With transition-state theory on optB88-vdW//r2SCAN+rVV10, we obtain for the reaction Hf(NMe2)4 → C8H23HfN4* + H* (by C-H scission; Hf(NMe2)4 = tetrakis(dimethylamido)hafnium) at a full inhibitor layer of butylphosphonic acid (bound by BuPO3H2 → PC4H10O3* + ½ H2; 5.4 per nm²) on bare Cu(111) (1.48 nm² cell, gas at 10 Pa) (remark: not checked against measurements; a surface atom is drawn up, over an unknown barrier; from a constrained structure, not a true saddle; the final products' energy is unknown; with estimated vibrations) a common logarithm of the net per-site reaction rate in s⁻¹ at 150 °C, competition from other reactions ignored of -37.9, a common logarithm of the net per-site reaction rate in s⁻¹ at 250 °C, competition from other reactions ignored of -31.7 and a common logarithm of the net per-site reaction rate in s⁻¹ at 350 °C, competition from other reactions ignored of -27.4.